PET-OMat-S (machine-learned potential) run on PtY₅Te₄ (No. 69), Sc_Y defect (next to 6 Te), 1 of 15 replaced finished: substitution energy = 0.5 eV
DFT-r2SCAN run on Nb₂Cu₃O₈ (No. 2), Ca_Cu defect (site 1 of 2), 1 of 6 replaced (remark: not the ground state) finished: substitution energy = -5.1 eV
DFT-PBEsol run on Co₅Fe₄ (No. 139), Ru_Fe defect, 1 of 12 replaced finished: substitution energy = 1.0 eV
r2SCAN+rVV10 run on GeBi₂Te₄ (No. 166), Zr_Bi defect, 1 of 8 replaced finished: substitution energy = -1.4 eV
r2SCAN+rVV10 run on NbInO₄ (No. 13), Ni_In defect, 1 of 4 replaced (remark: doubtful: it includes the strain energy of another functional's geometry) finished: substitution energy = 3.4 eV
PET-OMAD-S (machine-learned potential) run on Fe₄RuTi₅ (No. 123), Hf_Ti defect (site 1 of 3), 1 of 20 replaced finished: substitution energy = 0.4 eV
PET-OMat-S (machine-learned potential) run on Ca2GdO3 (C2/m), Ta substituting for Ca, 1 in 8 finished: substitution energy = 4.0 eV
DFT-HSE06 run on YSi2 (P6/mmm), Mg substituting for Y, 1 in 8 finished: substitution energy = 2.9 eV
PET-OMat-S (machine-learned potential) run on Zn₄Zr₃Se (No. 140), In_Zn defect, 1 of 16 replaced finished: substitution energy = 0.3 eV
DFT-PBEsol run on InScN₂ (No. 51), As_N defect (next to 5 In and 1 Sc), 1 of 16 replaced finished: substitution energy = 3.2 eV
optB88-vdW run on L12 NbRu3 (Pm-3m), La substituting for Nb, 1 in 8 (remark: doubtful: it includes the strain energy of another functional's geometry) finished: substitution energy = 2.2 eV
DFT-HSE06 run on PdMgSrGe₂ (No. 119), In_Pd defect, 1 of 5 replaced finished: substitution energy = 0.7 eV
DFT-HSE06 run on HfY₄N₅ (No. 87), P_N defect (next to 2 Hf and 4 Y), 1 of 15 replaced finished: substitution energy = 2.1 eV
PET-OMat-S (machine-learned potential) run on Ti6Co7Al16 (Fm-3m), Sc substituting for Ti, 1 in 6 finished: substitution energy = -0.1 eV
DFT-HSE06 run on Al₃GaSc₂N₆ (No. 99), Ti_Sc defect (site 1 of 2), 1 of 8 replaced (remark: doubtful: it includes the strain energy of another functional's geometry) finished: substitution energy = 0.6 eV
DFT-r2SCAN run on YNa₂KCl₆ (No. 146), Se_Cl defect (site 1 of 2), 1 of 18 replaced finished: substitution energy = 3.1 eV